Q: What does HSE06 give for F on O's site next to Sc on Hf's site in monoclinic HfO2 in P21/c (in its lowest form at each charge) (remark: not checked against measurements)?
A: The relaxation volume (charge -1, Fermi level at the valence band top) is 2.3 Å³ and the relaxation volume (charge -1, Fermi level at the conduction band bottom) is 2.3 Å³.

Q: What does r²SCAN give for the F_{C}–Sc_{Si} complex in 4H-SiC in P63mc (lowest-energy configuration for each charge state) (remark: not checked against measurements)?
A: The relaxation volume (charge 0) is 12.7 Å³, the slope of the formation energy with tensile biaxial strain in the (001) plane (charge 0) is -112 meV/%, the slope of the formation energy with tensile strain under uniaxial stress along [100] (charge 0, minimum over orientations) is -77 meV/% and the slope of the formation energy with tensile strain under uniaxial stress along [100] (charge 0, maximum over orientations) is 19 meV/%.